amorphous InGaO_x (In/Ga = 1/1), Ga atom (neighbours O at 1.86, 1.88, 1.89, 1.97 and 1.98 Å; nearest metal Ga at 2.88 Å; 3.97 Å from the defect) at an O vacancy (charge +2; the missing O was bonded to 2 In and 1 Ga; nearest metals In at 2.1 Å, In at 2.7 Å, Ga at 3.0 Å, Ga at 3.0 Å and Ga at 3.2 Å); HSE06 ΔSCF on r2SCAN geometries (remark: not checked against measurements; a learned potential made the glass; includes a lasting rearrangement of the glass; without the cell's charged background, about 0.2 eV higher per unit of positive charge); core-level Ga 2p binding-energy shift (relative to its element's mean in the defect-free film): -0.41 eV
ZnO, O-site vacancy adjacent to a S atom occupying an O lattice site (V_O–S_O), net spin 0 μB at charge +2 and 1 μB at charge +1, in a metastable form at charge +1; HSE06 + one-dimensional multiphonon theory (remark: one charge is never the lowest (negative U); such values missed their lab check badly, and real capture can be far faster); direct multiphonon capture cross-section at 300 K (hole capture at charge +1): 7.9e-21 cm²; direct multiphonon capture cross-section at 150 K (hole capture at charge +1): 1.9e-22 cm²; direct multiphonon capture cross-section at 450 K (hole capture at charge +1): 4.9e-20 cm²; direct multiphonon capture coefficient at 300 K (hole capture at charge +1): 7.1e-14 cm³/s; activation energy of the capture cross-section near 300 K (hole capture at charge +1): 0.13 eV
gaseous SiCpCl, name: chloro(cyclopentadienyl)silicon; binary-encounter-Bethe (BEB) theory on G0W0 levels//ωB97X-D3(BJ) (remark: not checked against measurements); total electron-impact ionization cross section at 70 eV: 19.0 Å²; total electron-impact ionization cross section at 100 eV: 18.1 Å²; total electron-impact ionization cross section at 200 eV: 13.9 Å²; total electron-impact ionization cross section at 500 eV: 7.95 Å²; total electron-impact ionization cross section at 1000 eV: 4.77 Å²
cubic Y2O3, H interstitial defect adjacent to a Ge atom occupying an Y lattice site (H_i–Ge_Y), charge -1, spin 1/2, on the Y site with 6 O at a mean 2.28 Å, about C1 symmetry, nucleus: H with 1 O at 0.99 Å and 2 Y at 2.65 to 2.75 Å, part of the defect, 2.24 Å from the atom with the most spin; PBEsol on HSE06 geometries (remark: this charge is never the stable one); isotropic ¹H hyperfine coupling a: 7.24 MHz; axial ¹H hyperfine coupling b (A∥ = a + 2b): 14.4 MHz; net spin on the atom (in its Voronoi cell): 0.132 electrons
gaseous Mo(cyclo[NSiH2NHSiH2])(N(CH3)2)3; PBE0-D3(BJ)//ωB97X-D3(BJ); energy of the triplet relative to the singlet: 28.0 kJ/mol
CH3CH(CH2)CH3 ligand loss, Al(CH3CH(CH2)CH3)2(C5H4Et)(ads) → Al(CH3CH(CH2)CH3)(C5H4Et)(ads) + CH3CH(CH2)CH3(ads), on the Al-terminated Ni2Al3(10-11) surface; harmonic transition-state theory on RPBE//rev-vdW-DF2 (remark: an adsorbate's ring lies on the surface, and has nearly left its metal; the barrier may be too low, as DFT didn't follow the whole path); log10 of the forward rate constant in s⁻¹ (200 °C): 5.5; log10 of the forward rate constant in s⁻¹ (300 °C): 6.7; log10 of the forward rate constant in s⁻¹ (400 °C): 7.6; log10 of the backward rate constant in s⁻¹ (300 °C, per site at unit coverages): 0.7
F-adlayer-covered stepped Rh(211), 5.6 F atoms/nm²; RPBE on rescaled rev-vdW-DF2 geometries (remark: the same calculation in rev-vdW-DF2 missed its lab check on pure metals); mean adsorption energy per F atom (F taken from gaseous HF minus ½ H2, negative if exothermic): 0.05 eV
amorphous ZrB2 with one Zr atom replaced by V, mean over sites; PBEsol on r2SCAN geometries (remark: not checked against measurements; a learned potential made the glass); substitution energy (against bulk V and bulk Zr): 0.91 eV
the aqueous oxidation of the Si-Sb bond of SiH2(OH)-SbH2 (a cluster model of antimony-doped silicon) by ClO⁻, 3 further explicit waters, etchant at 1 mol/L, one-step oxidation; DLPNO-CCSD(T)/CBS//B3LYP-D4 plus ωB97M-V/SMD solvation (remark: this method missed its lab check; the change with temperature is unreliable; only the oxidant's O transfer was searched, and its Cl transfer may be much faster); log10 of the Eyring rate per bond in s⁻¹ (80 °C, 1 mol/L of etchant): 5.8
Al2O3 on GaN(0001), N atom (bonded to 3 N at 1.52 to 1.54 Å; 0.2 Å from the defect's centre; 6.0 Å into the GaN from the interface at the Ga face (0001) of GaN) at a Ga vacancy (charge +3; 6.1 Å into the GaN from the interface at the Ga face (0001) of GaN) in a stack; PBEsol ΔSCF on HSE06 geometries (remark: atoms' shifts narrowly missed their lab check; one small model of the interface; the glass has partly ordered; atoms move off their sites); core-level N 1s binding-energy shift (relative to the same atom without the defect): 4.74 eV; initial-state part of the N 1s shift (relative to the same atom without the defect): 4.69 eV; final-state (screening) part of the N 1s shift (relative to the same atom without the defect): 0.05 eV
reaction Zr(N(CH3)2)3(Cp)* + H* → Zr(N(CH3)2)3* + CpH* on Si-terminated ZrSi2(021) (axes c < a < b); RPBE//rev-vdW-DF2 (remark: a much lower path may exist; only an estimate, as no saddle converged); activation barrier from the separately adsorbed reactants: 1.73 eV
α-quartz SiO2 (P3_221, #154), Si-site vacancy adjacent to a Sn atom occupying a Si lattice site (V_Si–Sn_Si), net spin 0 μB at charge -2 and 1 μB at charge -3; r²SCAN (remark: the same atoms are lower as another defect; it has rearranged away from the named sites; one charge is never the lowest (negative U); an unsure charge correction; this method missed its lab check); transition level above valence band (-2/-3): 5.94 eV; transition level below conduction band (-2/-3): 0.67 eV
reaction Co(acac)2* → Co(CH3C(O)CHC(CH2)O)(acac)* + H* on Al/Co-terminated CoAl(110), acac: acetylacetonate; r2SCAN+rVV10//rev-vdW-DF2 (remark: this method puts whole depositions too far uphill; the energy of spin polarization is rev-vdW-DF2's; the program warned about an electronic state; may be bound too weakly, as this method favours another spin; the slab's lower magnetic state isn't used); reaction energy (each species adsorbed separately): -0.16 eV
Ru (P6_3/mmc, #194), ordered alloy with Sc on 1 of 16 Ru sites, neutral Ru15Sc cell of symmetry P-6m2, in tension along [0001], other stresses relaxed; r²SCAN (remark: not checked against measurements; run without spin, though a magnetic state lies lower at the highest stress; earlier instabilities weren't tested; the pure host has one before its peak); ideal tensile strength (first peak of the true stress): 31.1 GPa; engineering tensile strain at the peak stress: 12.5 %; change in the ideal tensile strength from the pure host's: -31.7 %
zinc blende Al0.75Sc0.25N with Mg on 8.33% of the cation sites and Zr on 8.33% of the cation sites, stress-free, one quasi-random Al28Sc12Zr4Mg4N48 cell; r2SCAN+rVV10; volume per cation site: 23.85 Å³
amorphous InZnO_x (In/Zn = 5/1), O atom (bonded to 3 In; to 4 In without the defect; 3.64 Å from the defect) at interstitial H (charge +1; as a hydroxyl; nearest metals Zn at 2.3 Å, In at 2.4 Å, In at 2.4 Å, In at 2.6 Å and In at 3.7 Å); HSE06 on r2SCAN geometries (remark: such values missed their lab check; a learned potential made the glass); quadrupole coupling C_Q of ¹⁷O: 5.63 MHz
α-quartz GeO2 (P3121), Y on Ge's site, charge +2, spin 3/2, about C1 symmetry, nucleus: Y with 7 O at 1.98 to 2.81 Å, part of the defect, 3.3 Å from the atom with the most spin; DD-PBE0 on HSE06 geometries (remark: a lower, rearranged state exists; a state with opposed spins is lower; the ground state is unsure; the isotropic part lacks core polarization); isotropic ⁸⁹Y hyperfine coupling a: 3.93 MHz; axial ⁸⁹Y hyperfine coupling b (A∥ = a + 2b): -0.22 MHz
amorphous InZnO_x (In/Zn = 1/5), Zn atom (with a share of the trapped electrons; neighbours O at 1.93 and 1.96 Å; nearest metal Zn at 2.51 Å; 1.59 Å from the defect) at an O vacancy with one H 2.7 Å away (charge -1; as H on metal; the missing O was bonded to 4 Zn; the metals nearest to the vacant site are Zn at 1.6 Å, Zn at 1.7 Å, Zn at 1.7 Å, Zn at 2.8 Å and Zn at 3.1 Å); LAK on r2SCAN geometries (remark: such values missed their lab check; a learned potential made the glass; metals trap two of the electrons, and in HSE06 such forms are almost never as stable as charge +1); quadrupole coupling C_Q of ⁶⁷Zn: 45.5 MHz; field-gradient asymmetry η: 0.15
ordered Hf0.5Zr0.5O2 (Pc, #7), H interstitial defect adjacent to an Al atom occupying a Zr lattice site (H_i–Al_Zr), net spin 1 μB at charge -1 and 0 μB at charge -2, in a metastable form at charge -2; HSE (remark: one charge is never the lowest (negative U)); mass-weighted displacement ΔQ between the charge states (-1/-2): 2.50 amu^½ Å; largest displacement of an atom between the charge states (-1/-2): 0.15 Å
reaction in water of the H2F3⁻ anion with the silicon nitride model compound Si(NHSiH3)F2-NHSiH3 to break the Si–N bond, 3 further explicit waters, etchant at 1 mol/L, associative path; ωB97M-V/SMD//B3LYP-D4 (remark: this method missed its lab check); Gibbs energy of the third intermediate relative to the separated reactants (adduct, 25 °C): -32.6 kJ/mol; Gibbs energy of the fourth intermediate relative to the separated reactants (adduct, 25 °C): -87.7 kJ/mol; Gibbs energy of the product complex relative to the separated reactants (25 °C): -112.3 kJ/mol
a-InGaZnO (In:Ga:Zn = 1:1:4), O atom (bonded to 1 In, 1 Ga and 2 Zn; 2.47 Å from the defect) at an O vacancy holding one H (charge +1; as H on metal; the missing O was bonded to 2 Ga and 2 Zn; nearest metals Ga at 1.8 Å, Ga at 1.9 Å, Zn at 2.5 Å, Zn at 2.7 Å and Zn at 3.3 Å); HSE06 on r2SCAN geometries (remark: such values missed their lab check; a learned potential made the glass; includes a lasting rearrangement of the glass); quadrupole coupling C_Q of ¹⁷O: -2.78 MHz
GaN, Mn atom occupying a Ga lattice site adjacent to a B atom occupying a Ga lattice site (Mn_Ga–B_Ga), charge -1, C1 symmetry, local vibrational mode: the 2nd highest of 7; r²SCAN (remark: may lie within the host's longitudinal optical band); isotope shift of the harmonic wavenumber (¹⁰B in place of ¹¹B at the defect's B): 11.4 cm-1
bare Ir(111) surface, band of the antisymmetric Ir-O stretch of O bonded to three Ir (2 modes per cell) at the reacting site after the step OH* → O* + H* (earlier: OH is adsorbed alone), 1.0 nm² cell; GGA-PBEsol (remark: such values missed their lab check in r2SCAN+rVV10; the product may have lower forms); harmonic wavenumber (intensity-weighted mean): 367 cm-1
an extra Ge atom in amorphous SiOₓ with x = 1.5, charge +2, Fermi level at mid-gap, mean over cells' lowest sites; HSE06 on r2SCAN geometries (remark: not checked against measurements; the glass is a bond-switching model); solution energy (against a free Ge atom): 1.53 eV
Ni substitution for Si at the (113) TB of C54 TiSi2, substituting on the most compressed Si site, one solute atom per 0.72 nm², with a the shortest axis and c the longest; r²SCAN (remark: not checked against measurements); segregation energy from a substitutional site in bulk TiSi2 (negative if bound): -1.15 eV
diffusion of the pair of substitutional O and a vacancy on N sites along the Σ17 (410)[001] symmetric tilt grain boundary in rock-salt TiN; r²SCAN (remark: not checked against measurements); segregation energy from the same defect in bulk TiN (negative if bound): -0.28 eV
a-InGaZnO (In:Ga:Zn = 2:1:2), O atom (neighbours Zn at 1.95 Å (which has 4 O), Zn at 2.00 Å (4 O), Zn at 2.03 Å (5 O), In at 2.10 Å (5 O)), defect-free, quenched sample 5, 1 eV broadening, energy scale calibrated to ZnO's measured peak; r2SCAN with a full core hole (remark: not checked against measurements; a learned potential made the glass); peak cross-section of the O K-edge absorption (1st of 2 peaks): 0.94 Mb; peak cross-section of the O K-edge absorption (2nd of 2 peaks): 0.68 Mb
hydroxyl-covered hexagonal La2O3(0001) bearing 10.0 OH groups per square nanometer, C atom (in C9H24HfN3; bonded to 3 H and C; one of 3 alike) of the adsorbed product of the step O-H* + Hf(NEtMe)4 → O-Hf(NEtMe)3* + HNEtMe, coverage 0.83 per nm²; r2SCAN on r2SCAN+rVV10 geometries (remark: one of several forms of this termination; the surface is metastable, as it has a lower form; the product may have lower forms); Bader charge of C (ground state): 0.06 e; range of the initial-state C 1s shifts over the like atoms (highest less lowest): 0.27 eV
interstitial hydrogen in amorphous indium hafnium oxide (In:Hf = 5:1), charge -1, as a hydroxyl whose O is bonded to In at 2.25 Å, In at 2.28 Å, In at 2.55 Å, with the next O 1.65 Å from H; r²SCAN (remark: a learned potential made the glass; this method's wavenumbers just missed their lab check); harmonic O-H stretch wavenumber: 3158 cm-1; O-H bond length: 0.992 Å; Bader charge of H: 0.60 e
AlCl3 adsorbed on Al-terminated Al3Ta(110) precovered with 8.6 F per nm², 1.4 nm² cell; r2SCAN+rVV10//rev-vdW-DF2 (remark: the same calculation in rev-vdW-DF2 missed its lab check on clean surfaces; the surface itself rearranges); adsorption energy (negative if bound): -1.43 eV
dissociation of Ti(CH3)Cl3* into Ti(CH3)Cl2* and Cl* on the Al-terminated Al3Ti(110) surface precovered with 17.1 Al atoms/nm², 1.4 nm² cell; rev-vdW-DF2 (remark: this method missed its lab check on clean surfaces' barriers; DFT didn't follow the whole path); activation barrier from the adsorbed reactant: 0.14 eV; energy of the transition state relative to the gas-phase reactant: -0.33 eV
gaseous c-Si5H10, name: cyclopentasilane; binary-encounter-Bethe (BEB) theory on G0W0 levels//ωB97X-D3(BJ) (remark: not checked against measurements); electron energy at the peak of the ionization cross section: 55 eV